compound & symmetry & system & functional & remark & result \\
\hline
baddeleyite-type TiO2 & P21/c & - & r2SCAN with the gap of HSE06, with independent particles & - & k$_{film}$(532 nm) 0.00; optical constant n of the film at a wavelength of 532 nm 2.58 \\
tetragonal Ca$_2$ScPt$_7$P$_3$(118) surface & I$\bar{4}$m2 & - & r2SCAN & - & surface energy σ 1.33 J/m^2 \\
tetragonal BaThIr$_4$Ge$_4$ & P4/mmm & - & r2SCAN & - & modulus of elasticity in shear 71 GPa; Young's modulus 175 GPa \\
Te2Se & C2 & temperature: 300 & Boltzmann equation in r2SCAN+rVV10 & - & BTE-calculated mean phonon thermal conductivity κ$_{ph}$ at 300 K using the r²SCAN functional 1.76 W/(m K); lattice contribution to the thermal conductivity along the least conducting axis at 300 K, calculated by solving the BTE with the r²SCAN functional 0.98 W/(m K); κ$_L$ anisotropy (max/min) at 300 K from the r²SCAN phonon BTE 2.90; mean ratio of phonon line width to phonon frequency at 300 K (DFT-BTE, r2SCAN) 2.30 %; Wigner coherence term as a fraction of the total lattice thermal conductivity at 300 K (r2SCAN, Boltzmann transport) 2.37 % \\
triclinic CsScBr$_4$ & P$\bar{1}$ & - & HSE06 & - & formation energy -1.98 eV atom⁻¹ \\
CuAu-ordered Ga$_2$AsP & P$\bar{4}$m2 & - & r2SCAN+rVV10 & - & compression modulus 82 GPa \\
orthorhombic MnGe$_3$O$_8$ & Cmmm & temperature: 300 & Boltzmann equation in r2SCAN & without scattering by spins & BTE-calculated mean phonon thermal conductivity κ$_{ph}$ at 300 K using the r²SCAN functional 40.22 W/(m K); smallest principal value of the lattice thermal conductivity tensor at 300 K calculated with the r²SCAN functional 32.4 W/(m K); κ$_L$ anisotropy (max/min) at 300 K from the r²SCAN phonon BTE 1.61 \\
tetragonal Ge$_2$Si & P4$_2$/ncm & - & r2SCANh & - & net spin moment 0.00 μB per atom \\
tetragonal Pb$_2$ThS$_4$(112) surface & I$\bar{4}$2d & - & r2SCAN & - & surface energy σ 0.38 J/m^2 \\
trigonal TiNb$_5$(10$\bar{1}$2) surface & P$\bar{3}$m1 & - & r2SCAN+rVV10 & - & work function φ 4.64 eV \\
monoclinic Cs$_2$Cd$_5$SnSe$_8$ & C2/c & pair: Cd Sn & a learned potential, in random cells that it relaxed and DFT didn't & - & ordering energy from a machine-learning potential, with cells relaxed by the potential rather than by DFT 78 meV/atom \\
RuOsAl6 & Cmmm & - & HSE06 & - & formation energy -0.60 eV atom⁻¹ \\
Sr2InIrO6 & C2/m & - & r2SCAN & - & compression modulus 158 GPa \\
monoclinic Ba$_2$AuO$_3$ & C2/m & - & an independent-particle absorption spectrum (r2SCAN, shifted to HSE06's gap) & - & theoretical optical absorption edge minus bandgap 0.36 eV; optical birefringence at 589 nm 0.754; n(589 nm) 2.49 \\
FeRu3Si4 & R3 & - & r2SCAN & - & atomic volume 12.5 Å³/atom \\
SrBe(CN2)2 & Pnma & - & HSE06, on the structure from r2SCAN+rVV10 & - & high-frequency dielectric constant (HSE06) 3.25 \\
tetragonal Nb$_3$V$_5$O$_{20}$ & P4 & - & r2SCAN+U & - & net spin moment 0.00 μB per atom \\
rhombohedral MgZnS$_2$ & R3m & - & a learned potential, harmonic, on a structure that the potential relaxed and DFT didn't & - & lowest Γ-point optical phonon frequency from a machine-learned potential (negative if imaginary) 78 cm⁻¹; highest zone-centre mode wavenumber from an ML force field neglecting LO/TO splitting 369 cm⁻¹; lowest phonon frequency at cell-doubling wavevectors from a machine-learning potential (negative if imaginary) 49 cm⁻¹; largest imaginary phonon frequency from a machine-learning potential (given as negative, 0 if none) 0 cm⁻¹; MLIP maximum phonon frequency 429 cm⁻¹; average vibrational frequency calculated with a machine-learned force field 236 cm⁻¹ \\
hexagonal TaNbN$_2$ & P$\bar{6}$m2 & - & r2SCAN, from the Fermi surface & - & mean intraband plasma frequency 1.09 eV \\
ThInSnSb & P21/m & - & r2SCAN & - & formation energy -0.56 eV atom⁻¹ \\
orthorhombic scandium(III) selenide & Fddd & - & r2SCAN & - & atomic volume 24.3 Å³/atom \\
monoclinic Sc$_3$SeS$_3$ & Cc & - & r2SCAN, from the Fermi surface & - & mean intraband plasma frequency 3.02 eV \\
Fe5Co4Al & R-3m & - & r2SCAN & - & formation energy -0.25 eV atom⁻¹ \\
orthorhombic VMn$_2$Co$_3$Ge$_3$(231) surface & Ima2 & - & r2SCAN & - & surface energy σ 1.68 J/m^2 \\